Relaxed structures from a DFT study of a regular Si-O bond near the interface of Si4O5N2 on Si(001)

They can include metastable forms and reference structures, such as a clean host or a free molecule. Learned potentials proposed many of the starting structures, and made any amorphous part.

A reaction's end (FH7N22O54Si154), relaxed in HSE06:
238
Lattice="11.5491 0 0 0 11.5491 0 -0.5436 -0.5228 28.8671" pbc="T T T"
O 10.912 7.278 0.153
O 0.392 11.349 0.324
O 3.301 11.316 0.343
Si 10.3 11.414 0.518
Si 9.301 3.828 0.569
O 5.149 6.028 0.612
Si 4.941 11.245 0.632
Si 2.198 3.562 0.661
Si 4.571 7.536 0.676
Si 5.183 3.288 0.827
Si 9.474 7.44 0.994
Si 2.272 7.581 1.039
Si 1.844 11.348 1.135
Si 9.567 1.785 1.826
O 5.551 8.071 1.861
Si 5.467 5.235 2.049
Si 1.799 5.519 2.042
Si 9.557 9.569 1.967
Si 5.482 1.458 2.134
Si 1.844 1.828 2.239
Si 9.382 5.509 2.224
Si 5.532 9.662 2.299
Si 1.817 9.421 2.393
Si 7.583 1.717 3.265
Si 11.359 1.858 3.42
Si 7.394 5.598 3.42
Si 11.402 5.553 3.434
Si 7.62 9.647 3.393
Si 3.651 5.559 3.521
Si 11.337 9.45 3.524
Si 3.701 1.722 3.637
Si 3.688 9.566 3.75
Si 7.498 3.644 4.737
Si 7.501 7.605 4.706
Si 7.585 -0.069 4.819
Si 11.355 7.493 4.817
Si 11.364 11.446 4.787
Si 3.703 3.683 4.923
Si 11.379 3.7 4.867
Si 3.699 7.512 4.882
Si 3.643 11.448 5.059
Si 9.407 7.529 6.139
Si 9.478 -0.107 6.194
Si 1.748 3.681 6.24
Si 5.648 3.669 6.22
Si 9.414 3.697 6.166
Si 1.735 7.531 6.19
Si 5.644 7.554 6.187
Si 5.662 11.424 6.223
Si 1.667 11.434 6.256
Si 9.42 5.627 7.541
Si 1.71 9.473 7.535
Si 9.446 9.477 7.508
Si 1.725 1.779 7.614
Si 5.63 1.764 7.595
Si 9.456 1.791 7.572
Si 1.747 5.627 7.58
Si 5.652 5.625 7.553
Si 5.621 9.48 7.552
Si 3.682 1.752 8.919
Si 7.54 1.758 8.944
Si 3.701 5.633 8.914
Si 7.536 5.63 8.949
Si 11.355 5.632 8.925
Si 3.651 9.496 8.867
Si 7.542 9.49 8.909
Si 11.358 9.486 8.901
Si 11.366 1.779 8.959
Si 3.663 7.598 10.25
Si -0.172 -0.161 10.31
Si 3.662 -0.168 10.281
Si 7.528 -0.16 10.319
Si -0.172 3.697 10.292
Si 3.688 3.678 10.256
Si 7.525 3.682 10.273
Si -0.172 7.588 10.268
Si 7.535 7.584 10.278
Si 9.44 3.647 11.613
Si 1.775 3.662 11.629
Si 5.601 3.685 11.623
Si 1.75 7.563 11.649
Si 9.466 7.611 11.625
Si 5.585 7.664 11.604
Si 1.766 -0.169 11.683
Si 5.568 -0.16 11.659
Si 9.46 -0.153 11.68
Si 9.486 5.618 12.835
Si 5.54 5.697 12.835
Si 5.567 1.76 13.01
Si 1.76 5.592 12.954
Si 1.75 1.76 13.051
Si 9.447 1.764 13.05
Si 1.806 9.464 13.075
Si 5.619 9.525 13.107
Si 9.452 9.497 13.072
Si 7.518 5.779 14.027
Si -0.208 5.445 14.24
Si 3.7 5.676 14.297
Si -0.179 1.717 14.432
Si 7.484 1.727 14.374
Si 3.677 1.816 14.427
Si -0.149 9.423 14.396
Si 3.716 9.458 14.521
Si 7.559 9.627 14.511
Si 7.334 3.865 15.272
Si -0.121 7.366 15.525
Si 7.533 7.545 15.578
Si 3.615 3.812 15.732
Si -0.182 -0.227 15.799
Si 3.735 -0.097 15.806
Si -0.262 3.623 15.824
Si 3.745 7.469 15.861
Si 7.623 -0.01 16.052
Si 9.068 3.867 16.74
Si 5.627 4.448 16.782
Si 9.487 7.079 16.767
Si 5.79 6.798 16.944
Si 1.696 6.878 16.915
Si 1.749 0.192 17.012
H 1.733 1.691 17.012
Si 1.707 4.375 17.049
Si 5.575 -0.036 17.304
N 9.288 5.43 17.412
Si 9.686 -0.032 17.47
O 8.299 2.758 17.757
O 1.399 7.838 18.221
O 5.35 10.124 18.205
O 6.034 3.942 18.325
N 5.646 1.347 18.421
N 9.762 7.639 18.4
O 9.479 10.237 18.442
O 10.246 1.117 18.533
O 1.982 3.711 18.536
O 6.296 6.98 18.497
Si 6.902 2.598 18.591
Si 9.691 6.019 18.947
Si 1.843 -0.05 19.347
Si 9.387 8.944 19.407
O 11.122 5.458 19.459
N 3.557 -0.09 19.613
O 3.421 8.68 19.567
Si 4.428 9.951 19.553
Si 1.816 8.375 19.679
Si 4.545 1.32 19.781
N 1.049 1.491 19.943
Si 7.134 7.079 19.886
Si 10.87 1.318 20.036
Si 1.904 3.046 20.014
N 7.802 8.683 20.002
N 1.193 9.993 20.039
O 7.408 2.309 20.089
N 8.483 5.944 20.127
N 3.487 2.551 20.567
O 1.355 7.109 20.669
O 10.381 9.029 20.739
O 7.557 -0.295 20.826
Si 0.438 5.716 20.811
O 5.415 9.727 20.808
O 10.623 -0.011 20.906
O 10.152 2.485 20.905
H 6.139 6.884 20.937
H 4.416 3.984 21.012
O 1.318 4.304 20.953
Si 7.018 9.748 21.07
Si 7.05 1.196 21.229
Si -0.091 10.187 21.171
N 5.366 1.178 21.329
F 4.902 4.66 21.461
Si 9.012 5.657 21.73
N 10.75 5.889 22.027
H 2.893 0.52 22.062
Si 3.883 1.596 22.079
O 8.651 4.161 22.214
Si 9.256 2.674 22.268
O 7.986 1.672 22.451
O 8.09 6.692 22.566
O 7.314 9.264 22.598
O 0.551 10.357 22.66
Si 7.218 7.815 23.318
O 5.632 7.444 23.374
O 3.955 2.021 23.644
O 10.162 2.432 23.572
H 1.347 4.853 23.688
Si 10.953 6.173 23.718
O 10.783 7.756 24.072
Si 1.006 10.878 24.156
H 7.031 4.433 24.302
N 0.846 5.467 24.314
O 3.223 8.081 24.349
O 2.506 -0.063 24.361
O 9.642 5.545 24.454
O 0.042 0.534 24.612
Si 4.705 7.509 24.695
Si 3.58 1.029 24.92
Si 10.484 1.652 24.945
N 7.822 7.753 24.921
N 0.879 9.475 25.124
N 7.106 4.954 25.164
Si 8.376 6.092 25.31
Si 10.904 8.751 25.35
O 4.903 0.251 25.429
O 4.607 6.027 25.38
O 9.785 9.905 25.465
O 9.211 0.908 25.613
Si 2.193 8.489 25.554
N 5.369 8.616 25.836
O 11.011 2.756 25.988
Si 1.342 5.542 25.964
Si 7.049 8.828 26.042
N 7.267 10.55 26.042
O 3.041 1.954 26.13
Si 5.737 5.145 26.169
O 1.813 7.065 26.23
Si 8.896 11.01 26.265
O 2.471 4.463 26.388
Si 5.919 -0.09 26.664
O 10.893 7.898 26.716
O 2.951 9.366 26.666
N 5.097 3.676 26.799
N 8.867 6.159 26.933
Si 3.403 3.29 27.012
N -0.006 5.241 26.997
Si 4.445 9.094 27.187
O 6.463 1.294 27.307
Si -0.402 3.603 27.348
O 6.3 6.021 27.426
Si 10.456 6.5 27.417
O 7.448 8.374 27.555
Si 6.068 2.75 27.933
Si 7.629 6.791 27.942
N 5.089 10.533 27.892
O 9.22 11.013 27.857
O 0.709 2.841 28.224
O 4.368 7.895 28.248
O 9.873 3.581 28.307
O 7.422 3.419 28.501
H 1.21 7.287 28.55
N 3.184 2.993 28.727

A reaction's end (FH7N22O54Si154), relaxed in HSE06:
238
Lattice="11.5491 0 0 0 11.5491 0 -0.5436 -0.5228 28.8671" pbc="T T T"
O 10.931 7.26 0.171
O 0.388 11.338 0.317
O 3.295 11.302 0.332
Si 10.297 11.397 0.515
Si 9.303 3.8 0.582
O 5.13 6.001 0.612
Si 4.933 11.216 0.626
Si 2.193 3.534 0.653
Si 4.563 7.512 0.678
Si 5.18 3.257 0.837
Si 9.489 7.424 1.008
Si 2.266 7.569 1.04
Si 1.84 11.335 1.129
Si 9.565 1.765 1.833
O 5.549 8.05 1.857
Si 5.459 5.213 2.049
Si 1.792 5.502 2.031
Si 9.556 9.559 1.968
Si 5.476 1.428 2.138
Si 1.838 1.813 2.239
Si 9.377 5.492 2.23
Si 5.527 9.642 2.293
Si 1.813 9.412 2.391
Si 7.576 1.712 3.264
Si 11.356 1.853 3.422
Si 11.401 5.548 3.431
Si 7.385 5.596 3.415
Si 7.613 9.644 3.387
Si 3.642 5.551 3.514
Si 11.335 9.452 3.525
Si 3.697 1.717 3.636
Si 3.685 9.562 3.746
Si 7.491 3.646 4.733
Si 7.492 7.605 4.699
Si 7.577 -0.07 4.814
Si 11.351 7.493 4.812
Si 11.362 11.448 4.788
Si 3.698 3.682 4.92
Si 11.376 3.701 4.865
Si 3.694 7.509 4.875
Si 3.639 11.446 5.056
Si 9.4 7.538 6.129
Si 9.47 -0.095 6.186
Si 1.745 3.693 6.238
Si 5.643 3.682 6.217
Si 9.408 3.71 6.159
Si 1.732 7.541 6.183
Si 5.637 7.563 6.183
Si 5.657 11.435 6.221
Si 1.666 -0.104 6.254
Si 9.413 5.642 7.534
Si 1.71 9.486 7.526
Si 5.615 9.493 7.548
Si 9.435 9.492 7.493
Si 1.723 1.794 7.609
Si 5.625 1.779 7.591
Si 9.448 1.806 7.563
Si 1.743 5.642 7.576
Si 5.645 5.639 7.552
Si 3.678 1.781 8.916
Si 7.535 1.783 8.939
Si 11.36 1.805 8.943
Si 3.694 5.659 8.915
Si 7.532 5.655 8.946
Si 11.349 5.66 8.916
Si 3.646 9.52 8.865
Si 7.537 9.513 8.901
Si 11.35 9.514 8.875
Si -0.181 7.631 10.246
Si -0.179 -0.137 10.283
Si 3.656 -0.137 10.274
Si 7.524 -0.134 10.31
Si -0.178 3.724 10.275
Si 3.68 3.706 10.258
Si 7.522 3.709 10.27
Si 3.659 7.626 10.251
Si 7.532 7.613 10.274
Si 5.564 -0.12 11.648
Si 1.758 3.698 11.624
Si 5.599 3.727 11.62
Si 9.442 3.683 11.604
Si 1.73 7.614 11.631
Si 5.586 7.701 11.604
Si 9.469 7.658 11.614
Si 1.75 -0.13 11.662
Si 9.464 -0.118 11.661
Si 5.547 5.738 12.841
Si 9.503 5.664 12.812
Si 1.725 5.645 12.925
Si 1.72 1.789 13.041
Si 5.562 1.801 12.999
Si 9.457 1.796 13.034
Si 1.802 9.518 13.061
Si 9.447 9.548 13.066
Si 5.613 9.573 13.101
Si 7.55 5.84 14.009
Si 3.659 5.753 14.247
Si 7.497 1.777 14.344
Si -0.22 5.479 14.254
Si 3.653 1.853 14.391
Si -0.148 9.469 14.382
Si -0.197 1.761 14.456
Si 3.708 9.524 14.515
Si 7.551 9.709 14.505
Si 7.374 3.909 15.227
Si -0.109 7.419 15.511
Si 7.552 7.625 15.549
Si 3.543 3.87 15.633
Si -0.19 -0.201 15.814
Si 3.742 -0.031 15.808
Si 3.732 7.53 15.838
Si -0.294 3.664 15.868
Si 7.599 0.086 16.056
Si 5.571 4.52 16.564
Si 9.019 3.963 16.806
Si 9.502 7.186 16.757
Si 5.796 6.849 16.863
Si 1.7 6.91 16.907
Si 1.749 0.227 17.006
H 1.704 1.726 17.019
Si 1.713 4.406 17.061
Si 5.564 0.131 17.341
N 9.328 5.543 17.376
Si 9.648 -0.025 17.466
O 8.247 3.065 17.982
O 5.879 4.066 18.085
O 1.386 7.86 18.216
O 5.413 10.27 18.243
N 5.527 1.555 18.4
O 6.328 6.962 18.424
N 9.775 7.724 18.404
O 2.043 3.742 18.543
O 9.352 10.298 18.493
O 10.137 1.15 18.582
Si 6.776 2.862 18.737
Si 9.739 6.089 18.92
Si 1.854 -0.027 19.336
H 8.569 1.343 19.382
O 11.168 5.528 19.437
Si 9.334 8.98 19.441
O 3.426 8.735 19.495
Si 4.439 10.008 19.539
N 3.554 -0.054 19.61
O 7.653 1.483 19.687
Si 1.829 8.412 19.659
Si 4.516 1.39 19.765
Si 7.136 7.007 19.832
N 1.07 1.53 19.906
Si 10.921 1.354 20.032
Si 1.959 3.085 20.03
N 1.189 10.019 20.035
N 8.531 5.937 20.093
N 7.768 8.611 20.051
F 6.637 3.507 20.213
N 3.484 2.534 20.631
O 1.386 7.153 20.673
Si 0.469 5.756 20.803
O 10.345 9.087 20.756
O 5.381 9.706 20.817
O 10.657 0.039 20.914
O 10.175 2.526 20.87
H 6.127 6.736 20.86
O 1.341 4.343 20.951
Si 7.11 0.984 21.204
N 5.444 1.176 21.246
Si 6.957 9.588 21.173
Si -0.09 10.212 21.173
O 7.646 11.029 21.172
Si 9.046 5.649 21.697
N 10.773 5.9 22.02
H 3.063 0.425 22.088
Si 3.967 1.576 22.07
Si 9.289 2.681 22.242
O 8.704 4.165 22.214
O 7.984 1.734 22.312
O 8.079 6.614 22.555
O 7.155 9.088 22.692
O 0.547 10.356 22.665
O 5.592 7.203 23.419
Si 7.16 7.638 23.369
O 4.025 1.99 23.645
O 10.155 2.366 23.554
H 1.355 4.825 23.688
Si 10.957 6.138 23.724
O 10.778 7.715 24.087
Si 1.012 10.855 24.164
N 0.85 5.429 24.319
O 2.51 -0.079 24.353
H 7.072 4.297 24.387
O 3.217 8 24.361
O 9.655 5.493 24.468
O 0.046 0.503 24.643
Si 4.683 7.407 24.738
Si 3.603 0.998 24.907
Si 10.471 1.611 24.946
N 7.803 7.648 24.95
N 0.883 9.439 25.117
N 7.116 4.882 25.207
Si 8.394 6.014 25.347
O 4.913 0.204 25.426
Si 10.908 8.715 25.357
O 4.587 5.952 25.47
O 9.782 9.86 25.467
O 9.191 0.86 25.593
Si 2.189 8.444 25.555
N 5.365 8.555 25.829
O 10.968 2.731 25.986
Si 1.346 5.5 25.972
Si 7.046 8.764 26.043
N 7.263 10.489 26.039
O 3.053 1.916 26.118
Si 5.75 5.081 26.218
O 1.806 7.026 26.242
Si 8.887 10.964 26.261
O 2.471 4.416 26.39
Si 5.923 -0.141 26.663
O 10.898 7.869 26.729
O 2.953 9.33 26.655
N 5.105 3.612 26.82
Si 3.406 3.244 27.015
N 0.001 5.205 27.007
N 8.887 6.108 26.965
Si 4.444 9.051 27.18
O 6.47 1.235 27.318
Si -0.407 3.568 27.351
Si 10.474 6.47 27.438
O 6.321 5.964 27.465
O 7.448 8.328 27.559
N 5.086 10.487 27.888
O 9.214 10.989 27.852
Si 6.074 2.688 27.952
Si 7.645 6.752 27.964
O 0.716 2.797 28.205
O 4.363 7.852 28.239
O 9.887 3.556 28.334
O 7.432 3.365 28.501
H 1.215 7.284 28.548
N 3.185 2.954 28.729
